Calculated properties

Formula	Symmetry	Theory	Result
cesium strontium magnesium fluoride Cs4SrMg3F12	R-3m	r²SCAN	⟨V_Bader⟩(Cs) 33.2 Å³; ⟨V_Bader⟩(Sr) 16.5 Å³; ⟨V_Bader⟩(Mg) 4.5 Å³; ⟨V_Bader⟩(F) 15.7 Å³
Na2MnV2S6	C2/m	HSE	computed minimum direct energy gap 0.30 eV